formula & symmetry & functional & remark & direct absorption edge (α = 1 μm⁻¹) [eV] & computed absorption threshold measured from the band-gap energy [eV] & direct absorption edge (α = 10 μm⁻¹) [eV] & α at 589 nm (direct transitions only) [per μm] & photovoltaic efficiency limit of a 0.5 μm film from direct optical transitions [%] \\
\hline
GaAlN2 & Pmc21 & r2SCAN shifted to the HSE06 gap & - & 4.40 & 0.02 & 5.25 & 0.00 & 0.0 \\
monoclinic (H₃O)Cr(H₅O₂)F₅·2H₂O & Pc, #7 & r2SCAN+U+rVV10 shifted to the HSE06 gap & - & 6.94 & 1.44 & 6.97 & 0.00 & 0.0 \\
Li3Al2CrO6 & C2/m & r2SCAN+U shifted to the HSE06 gap & - & 5.95 & 0.25 & 7.05 & 0.00 & 0.0 \\
tetragonal RuCu₂O₅ & P4mm, #99 & r2SCAN+rVV10 shifted to the HSE06 gap & - & 3.17 & 0.00 & 3.29 & 0.00 & 3.0 \\
KCrP2O5S2 & C2 & r2SCAN shifted to the HSE06 gap & - & 3.83 & 0.01 & 4.72 & 0.00 & 0.2 \\
hexagonal LaHS & P6₃/mmc, #194 & r2SCAN shifted to the HSE06 gap & - & 3.59 & 0.45 & 3.90 & 0.00 & 0.9 \\
C8H4N8 & P21 & r2SCAN+rVV10 shifted to the HSE06 gap & - & 3.92 & 0.01 & 3.94 & 0.00 & 0.1 \\
triclinic La₂Ba₂Si₄O₁₃ & P1̄, #2 & r2SCAN shifted to the HSE06 gap & - & 7.02 & 0.12 & 7.28 & 0.00 & 0.0 \\
CsBaInF6 & Imma & r2SCAN shifted to the HSE06 gap & - & 7.69 & 1.03 & 8.15 & 0.00 & 0.0 \\
trigonal Np₂HgBr₆ & P3̄1m, #162 & r2SCAN+rVV10 shifted to the HSE06 gap & - & 3.22 & 0.12 & 4.32 & 0.00 & 1.4 \\
Li2ZnBr4 & Pnma & r2SCAN shifted to the HSE06 gap & - & 5.18 & 0.03 & 5.66 & 0.00 & 0.0 \\
FrTbCdSe3 & Cmcm & r2SCAN+rVV10 shifted to the HSE06 gap & 4f levels left out & 3.06 & 0.11 & 3.55 & 0.00 & 4.0 \\
Na2CaVO(PO4)2 & Pnma & r2SCAN+U shifted to the HSE06 gap & - & 4.16 & 0.11 & 6.29 & 0.00 & 0.0 \\
Pm2P3N7 & C2/c & r2SCAN shifted to the HSE06 gap & 4f levels left out & 4.05 & 0.28 & 4.64 & 0.00 & 0.0 \\
monoclinic MnRa₂Br₆ & P2₁/c, #14 & r2SCAN+U+rVV10 shifted to the HSE06 gap & - & 5.10 & 0.28 & 5.77 & 0.00 & 0.0 \\
monoclinic K₅SbO₅ & C2, #5 & r2SCAN shifted to the HSE06 gap & - & 3.44 & 0.58 & 4.41 & 0.00 & 1.5 \\
Ni(OH)F & R3m & r2SCAN+U+rVV10 shifted to the HSE06 gap & - & 5.76 & 0.38 & 6.59 & 0.00 & 0.0 \\
CrPa(PO4)2 & C2/m & r2SCAN+U shifted to the HSE06 gap & - & 3.63 & 0.48 & 5.61 & 0.00 & 1.0 \\
rhombohedral IrNa₂KBr₆ & R3, #146 & r2SCAN+rVV10 shifted to the HSE06 gap & - & 3.40 & 0.04 & 3.57 & 0.00 & 1.7 \\
monoclinic Sr₃OTe₂ & C2/c, #15 & r2SCAN+rVV10 shifted to the HSE06 gap & - & 3.47 & 0.20 & 3.83 & 0.00 & 1.4 \\
monoclinic ZnAgCaCl₅ & C2/c, #15 & r2SCAN+rVV10 shifted to the HSE06 gap & - & 5.27 & 0.44 & 6.10 & 0.00 & 0.0 \\
tetragonal PdBiAgF₆ & P4₂nm, #102 & r2SCAN shifted to the HSE06 gap & - & 3.11 & 0.04 & 3.23 & 0.00 & 3.4 \\
triclinic C₅H₁₃N₃O₃ & P1̄, #2 & r2SCAN+rVV10 shifted to the HSE06 gap & - & 6.28 & 0.59 & 6.36 & 0.00 & 0.0 \\
monoclinic MnLaTeO₆ & C2/c, #15 & r2SCAN+U shifted to the HSE06 gap & - & 3.01 & 0.13 & 4.71 & 0.00 & 3.4 \\